First-principles data

According to HSE06-D3(BJ)//r²SCAN+rVV10 with a ωB97M-V cluster correction, the reaction AsH3(g) + Cl* → AsH2* + HCl(g) (exchange with a surface group; the two bonds swap partners) at a surface Si atom on 2×1-reconstructed silicon (001) surface passivated with chlorine (2.36 nm² cell) (remark: not checked against measurements) has an adsorption energy before reaction (negative if bound) of -0.17 eV, a reaction energy (from the separated reactants to the separated products) of 0.27 eV and a reaction energy (from the separated reactants to the adsorbed products, before desorption) of 0.44 eV.

According to ωB97M-V//r²SCAN+rVV10, the reaction Si2H6(g) → SiH3* + SiH3* (dissociative adsorption) at the two atoms of one dimer (bare Si and bare Si) on H-precovered Si(001)-(2×1), reaction site excepted, with one Ge atom in the subsurface directly under the site (2.36 nm² cell) (remark: not checked against measurements) has an adsorption energy before reaction (negative if bound) of -0.58 eV and a reaction energy (from the separated reactants to the product) of -2.80 eV.

According to r²SCAN+rVV10, the etch step PF3(g) → F (on 1 Si) + PF2 (on 1 N), with the surface's N-Si and N-Si parted (PF3 breaking its P-F bond) on bare (10-10) surface of β-Si3N4 (1.32 nm² cell) (remark: not checked against measurements) has an adsorption energy before reaction (negative if bound) of -0.88 eV and a reaction energy (from the separated reactants to the product) of -4.26 eV.

According to RPBE//r²SCAN+rVV10, the reaction O-GaMe2* + NH2 → O-GaMe(CH2)* + NH3 (hydrogen abstraction by a radical; following O-H* + GaMe3 → O-GaMe2* + CH4; the grafted Ga is bonded to one O and one OH of the surface) on α-cristobalite SiO2(101) at a hydroxyl coverage of 4.9 nm⁻² (one OH per silanol Si) (1.63 nm² cell) (remark: not checked against measurements; no other adsorption site was searched) has an adsorption energy before reaction (negative if bound) of -0.24 eV.